Calculated properties

Task: estimate the r2SCAN+rVV10 result for a shorted capacitor of tetragonal (P4mm) BaTiO3 (001) between Fe(001) electrodes (16 cation planes thick, ending in TiO2 below and BaO above, bcc Fe strained to fit the film, abrupt single-domain model, polarized away from the top interface, reached by spontaneous reversal from the opposite polarity, planes counted from the interface that the polarization points away from) (remark: not checked against measurements).
Answer: average cation Bader charge in cation layer 7 1.56 e, average cation Bader charge in cation layer 8 2.29 e, average cation Bader charge in cation layer 9 1.56 e, average cation Bader charge in cation layer 10 2.29 e, average cation Bader charge in cation layer 11 1.56 e and average cation Bader charge in cation layer 12 2.29 e

Task: estimate the r2SCAN+rVV10 result for a short-circuited TiN(111)/Al₀.₆₇Sc₀.₃₃N(0001)/TiN(111) capacitor with a wurtzite film and Ti-terminated electrodes (8 cation planes thick, ordered alloy with zigzag chains of the rarer cation, rock-salt TiN strained to fit the film, abrupt single-domain model, with Ta in place of the metal of the electrode's first plane at its top interface, polarized toward the top interface, planes counted from the interface that the polarization points away from) (remark: not checked against measurements; the electrode is strained by up to 5.6%).
Answer: average cation Bader charge in cation layer 7 2.22 e and average cation Bader charge in cation layer 8 2.04 e

Q: What does r2SCAN+rVV10 give for the short-circuited TiN(111)/Pca2_1-ZrO₂(001)/TiN(111) heterostructure with each electrode terminated by its Ti plane (8 cation planes thick, rock-salt TiN strained to fit the film, abrupt single-domain model, polarization counted from cubic fluorite, with 1/2 H added for each outermost cation at its top interface, polarized toward the top interface, planes counted from the interface that the polarization points away from) (remark: not checked against measurements)?
A: The average cation Bader charge in cation layer 7 is 2.55 e and the average cation Bader charge in cation layer 8 is 2.13 e.

Task: estimate the r2SCAN+rVV10 result for the short-circuited TaN(111)/Pca2_1-Hf₀.₅Zr₀.₅O₂(001)/TaN(111) heterostructure with each electrode terminated by its Ta plane (film 10 cation planes thick, ordered alloy, rock-salt TaN strained in-plane to the film, abrupt one-domain model, polarization measured against cubic fluorite, counting planes from the interface the polarization points away from) (remark: not checked against measurements; an electrode reconstructed).
Answer: average cation Bader charge in cation layer 7 2.67 e, average cation Bader charge in cation layer 8 2.67 e, average cation Bader charge in cation layer 9 2.66 e and average cation Bader charge in cation layer 10 2.16 e

Q: What does r2SCAN+rVV10 give for the W/o-Hf₀.₅Zr₀.₅O₂/W stack in short circuit ((001)-oriented Pca2_1 film, (110)-oriented metal) (8 cation planes thick, ordered alloy, bcc W strained to fit the film, abrupt single-domain model, polarization counted from cubic fluorite, with Mo in place of all the outermost cations and 1 O added for each outermost cation at its top interface, polarized away from the top interface, planes counted from the interface that the polarization points away from) (remark: not checked against measurements)?
A: The average cation Bader charge in cation layer 7 is 2.66 e and the average cation Bader charge in cation layer 8 is 2.30 e.

Task: estimate the r2SCAN+rVV10 result for the W/o-HfO₂/W stack in short circuit ((001)-oriented Pca2_1 film, (110)-oriented metal) (8 cation planes thick, bcc W strained to fit the film, abrupt single-domain model, polarization counted from cubic fluorite, with 1/2 N added for each outermost cation at its top interface, polarized away from the top interface, planes counted from the interface that the polarization points away from) (remark: not checked against measurements).
Answer: average cation Bader charge in cation layer 7 2.65 e and average cation Bader charge in cation layer 8 2.29 e

Q: What does r2SCAN+rVV10 give for a shorted capacitor of wurtzite Al0.67Sc0.33N (0001) between Ru(0001) electrodes (10 cation planes thick, ordered alloy with zigzag chains of the rarer cation, hcp Ru strained to fit the film, abrupt single-domain model, planes counted from the interface that the polarization points away from) (remark: not checked against measurements)?
A: The average cation Bader charge in cation layer 7 is 2.23 e, the average cation Bader charge in cation layer 8 is 2.23 e, the average cation Bader charge in cation layer 9 is 2.22 e and the average cation Bader charge in cation layer 10 is 2.12 e.

Q: What does r2SCAN+rVV10 give for a short-circuited Zr(0001)/wurtzite Ga₀.₆₇Sc₀.₃₃N(0001)/Zr(0001) capacitor (8 cation monolayers, minority cation along zigzag chains, hcp Zr adapted to the film's in-plane lattice, single domain, plane 1 at the interface opposite the head of P) (remark: not checked against measurements; an interface reacted)?
A: The average cation Bader charge in cation layer 7 is 1.26 e and the average cation Bader charge in cation layer 8 is -0.15 e.

Task: estimate the r2SCAN+rVV10 result for a wurtzite AlN(0001) thin-film capacitor with its top and bottom Pt(111) electrodes shorted together (8 cation planes thick, fcc Pt strained to fit the film, single domain, with 1/3 O added for each outermost cation at its top interface, polarized toward the top interface, planes counted from the interface that the polarization points away from) (remark: not checked against measurements; an electrode reconstructed; an interface reacted).
Answer: average cation Bader charge in cation layer 7 2.40 e and average cation Bader charge in cation layer 8 2.35 e

Q: What does r2SCAN+rVV10 give for the short-circuited TiN(111)/Pca2_1-Hf₀.₅Zr₀.₅O₂(001)/TiN(111) heterostructure with each electrode terminated by its Ti plane (8 cation planes thick, ordered alloy, rock-salt TiN strained to fit the film, abrupt single-domain model, polarization counted from cubic fluorite, with Al in place of the metal of the electrode's first plane at its top interface, polarized away from the top interface, planes counted from the interface that the polarization points away from) (remark: not checked against measurements; the film became distorted at an interface)?
A: The average cation Bader charge in cation layer 7 is 2.54 e and the average cation Bader charge in cation layer 8 is 1.93 e.